Calculated properties

* CsScMo2O8 (space group P-3m1), Tb on Sc's site, in the growth that favours it most: r²SCAN with HSE06 band edges defect formation energy with E_F halfway between the VBM and CBM 0.42 eV
* wurtzite BP (space group P63mc), Be on B's site, in the growth that favours it most: r²SCAN with HSE06 band edges defect formation energy with E_F halfway between the VBM and CBM 0.65 eV